DFT (PBEsol) predicts that Li at the Ir position (LiIr) in CsCl-type IrAl (sublattice concentration 1/16) has a substitution energy E<sub>sub</sub> of 0.70 eV. DFT (PBEsol) gives IrPd<sub>2</sub>Zn<sub>5</sub> (I4/mmm, #139) a D(E) averaged from about 0.2 eV below to about 0.2 eV above E<sub>F</sub> of 0.259 states/eV per atom, a G<sub>H</sub> of 62.78 GPa, an E<sub>VRH</sub> of 167.4 GPa, a C<sub>11</sub> of 222.8 GPa, a C<sub>12</sub> of 137.8 GPa and a C<sub>13</sub> of 143.3 GPa. DFT (PBEsol) gives K<sub>4</sub>I<sub>3</sub>Cl (Pm-3m, #221) a density of 2.928 g/cc, a mean nearest-neighbour distance of 3.437 Å, an a of 6.873 Å, a mean Cl–neighbor distance (6 nearest neighbors) of 3.437 Å and a mean I–neighbor distance (6 nearest neighbors) of 3.437 Å. r2SCAN meta-GGA predicts that a neutral Pd vacancy (site 2 of 4) in Hf2ZrPd9 (P4/mmm) (24-atom cell, from the pure elements) has an E<sub>form</sub> of 2.38 eV. r2SCAN meta-GGA gives the (001) surface of Ti2Ge (I4/mmm) (7.1 Å film) a surface energy γ of 1.64 J/m². DFT (PBEsol) gives a neutral Li vacancy (site 3 of 6) in Li14MnCuO9 (P3) (25-atom cell) a D(E) averaged from about 0.4 eV below to about 0.4 eV above E<sub>F</sub> of 0.190 states/eV per atom and a maximum spin magnetic moment on a single atom of 2.379 Bohr magnetons. DFT (PBEsol) predicts that Ta at the Ca position (TaCa) in CaPtGe (P2<sub>1</sub>3, #198) (sublattice concentration 1/8) has a substitution energy E<sub>sub</sub> of 2.43 eV. r²SCAN+rVV10 predicts that Pd at the Ge position (PdGe) in orthorhombic CuGeO<sub>3</sub> (Pmma, #51) (Pd doping level: 25%) (remark: not the ground state) has a maximum spin magnetic moment on a single atom of 0.662 Bohr magnetons. DFT (PBEsol) predicts that K2IBr3 (C2/m) has an electron effective mass of 0.72 mₑ. HSE06 hybrid DFT gives La<sub>7</sub>Ir<sub>3</sub> (P6<sub>3</sub>mc, #186) a D(E) averaged from about 0.4 eV below to about 0.4 eV above E<sub>F</sub> of 0.875 states/eV per atom. DFT (PBEsol) gives Cl at the O position (ClO) in a sheet of TeO<sub>3</sub> (sublattice concentration 1/24) a calculated largest energy gap near the Fermi level of 2.260 eV and a calculated E<sub>gap</sub> (HOMO-LUMO) of 0.000 eV. HISS predicts that a neutral vacant W site (VW) in NbWMo<sub>2</sub> (P4/mmm, #123) (simulation box of 32 atoms) has a D(E) averaged from about 0.4 eV below to about 0.4 eV above E<sub>F</sub> of 0.497 states/eV per atom. PBE0 gives Sn<sub>2</sub>SiSe<sub>4</sub> (Cm, #8) a calculated electronic band gap of 1.63 eV. r2SCAN meta-GGA gives Ta3TiV6W2 (R3m) an E<sub>form</sub> of -0.11 eV per atom. r2SCAN meta-GGA predicts that the (101) surface of V3Mo2Rh (P4/mmm) (11.5 Å film) has a vacuum work function of 3.64 eV. rVV10 predicts that a free-standing 2D crystal of MgAl<sub>2</sub>Se<sub>4</sub> (R-3m, #166) (2L) has a calculated E<sub>g</sub> (direct) of 0.966 eV.